Simulation summary

YCuP (I41md, No. 109), Lu-on-Y substitution (Lu_Y), 1 of 10 replaced by r2SCAN+SOC => DOS within ~0.4 eV of EF 0.371 states/eV per atom
MgScPt (Pnma, No. 62), (001) facet, t_film = 16.5 Å by r2SCAN+SOC => DOS within ~0.2 eV of EF 0.596 states/eV per atom